{"formula": "W3Nb3Ta4", "sg": "Amm2", "xc": "hybrid DFT (HSE06)", "remark": "doubtful", "energy of mixing from Ta2W3 and Ta2Nb3 in the I4/mmm structure [meV/atom]": 16.30}
{"formula": "ordered Ta0.8Nb0.2W", "sg": "Cmmm", "xc": "hybrid DFT (HSE06)", "remark": "doubtful", "energy of mixing from Ta2W3 and Ta2Nb3 in the I4/mmm structure [meV/atom]": 12.22}